DFT (PBEsol) gives BaPd₂Si (barium palladium silicide) (space group Pnma) a mean atomic volume of 22.2 Å³ per atom. r²SCAN+rVV10 gives ScHfSb (scandium hafnium antimonide) (space group Cmcm) a magnetic moment per atom of 0.00 Bohr magnetons per atom. DFT (r2SCAN) gives Mg₂AlO₂(PO₄) (space group C2/m) a density of 3.43 g cm⁻³, an energy relative to competing phases of 93 meV atom⁻¹ and a cohesive energy (E_coh) of 5.65 eV per atom. r²SCAN gives a solid solution of 5 mol% GaN in AlN, Mg-doped at a level of 10^16.6 cm⁻³, grown under hydrogen (10^0 bar, 1125 °C, anion share 1) and thermally annealed at 1125 °C (remark: hydrogen from H2 or its compound with the anion, whichever gives it the lower chemical potential) a position of the Fermi level at 300 K of 0.259 eV and an acceptor level above the valence band maximum of 0.304 eV. hybrid DFT (HSE06) gives CsSrSb (cesium strontium antimonide) (space group P4/nmm) a calculated energy gap of 1.97 eV. rev-vdW-DF2 predicts that chalcopyrite ZnSiP₂ (space group I4̄2d) has a magnetic moment per atom of 0.00 Bohr magnetons per atom. rev-vdW-DF2 gives CsLiWO4 (space group F-43m) a magnetic moment per atom of 0.00 Bohr magnetons per atom. DFT (PBEsol) gives ScOsSi (space group P-62m) a mean atomic volume of 15.0 Å³ per atom. hybrid DFT (HSE06) predicts that ordered Cs₀.₂₅K₀.₇₅Se (space group C2) has a calculated energy gap of 2.57 eV. DFT (r2SCAN) gives RbNaMoO₄ (rubidium sodium molybdenum oxide) (space group I4̄) a magnetic moment per atom of 0.00 Bohr magnetons per atom. DFT (PBEsol) gives Co₅Ni₃Si₄ (cobalt nickel silicide) (space group Pm) an enthalpy of formation of -0.57 eV per atom. DFT (r2SCAN) predicts that HfO2: monoclinic HfO2 with 2 O added, in charge state −2, structure 6408fd has a relative energy (starting structure = 0) of -0.36 eV.